[r2SCAN+rVV10] P63mc copper(I) iodide (0001)A on a R-3c alumina(0001) substrate, coincidence cell 2: work of separation = 0.580 J/m², shortest distance across = 2.09 Å, interface dipole = 0.971 eV
[r2SCAN+rVV10] Fm-3m Pt(110) on P63/m Ti3Se4(10-10), fit 2: work of separation = 2.79 J/m², shortest distance across = 2.39 Å, contact potential = 1.84 eV
[r2SCAN+rVV10] Fm-3m Au(111) on Imma MgB7(001) (remark: this method failed a lab check: work of separation): work of separation = 3.08 J/m²
[r2SCAN+rVV10] Ccce AuSn4(001) on a P6/mmm La10Si8O3(10-10) substrate: work of separation = 1.63 J/m², shortest distance across = 2.68 Å, contact potential = 1.29 eV
[r2SCAN meta-GGA] Mn3Ba/a-Al2O3 gate stack (remark: a learned potential made the glass): work function of the parted electrode = 2.27 eV, unrelaxed work of separation = 1.74 J/m²
[r2SCAN+rVV10] P4/nmm lanthanum fluorosulfide (001) on a R-3m KDyS2(0001) substrate: work of separation = 0.253 J/m², shortest distance across = 3.21 Å, interface dipole = 2.19 eV
[r2SCAN+rVV10] 1L tin selenide on a niobium diselenide electrode: unrelaxed work of separation = 0.440 J/m², spacing = 3.05 Å, work function of the contact = 5.73 eV, change of vacuum level on adding the sheet = -0.819 eV
[r2SCAN meta-GGA] W on InAs(110): interface energy = 1.91 J/m²
[r2SCAN+rVV10] Pm-3m Ti3AlN(100) on a Fm-3m barium sulfide (100) substrate: shortest distance across = 2.60 Å, interface dipole = 1.78 eV
[r2SCAN meta-GGA] RbY(SeO3)2 (Pnma, no. 62): net moment = 0.00 μB per atom
[HSE06 with spin-orbit coupling where it matters, at 300 K] ordered Mg0.5Hg0.5Se (I-42d, no. 122): density-of-states mass of the electrons in HSE06 = 0.15 mₑ
[r2SCAN+rVV10 with HSE06 band edges] Fm-3m nickel(110)/P-62m sodium peroxide (10-10) (remark: this method failed a lab check: a barrier's change between two metals on one substrate): electron barrier = 1.12 eV, hole barrier = 2.85 eV
[r2SCAN+rVV10] Pm-3m NdHg(100) on an I-42d cadmium silicon arsenide (101) substrate (remark: this method failed a lab check: work of separation): work of separation = 2.30 J/m²
[r2SCAN+rVV10 with HSE06 band edges] I41/amd SrCu2O2(100)/Cmcm tantalum(V) nitride (110): valence offset (film less substrate) = 0.00862 eV, conduction offset (film less substrate) = 0.867 eV
[r2SCAN+rVV10 with HSE06 band edges] WSe2 on BiBrTe (remark: this method failed a lab check: barrier for holes): hole barrier from the lower sheet into the upper = -0.661 eV
[r2SCAN+rVV10] stack of two NbFeTe2 monolayers (remark: this method failed a lab check: work of separation): work of separation = 0.354 J/m²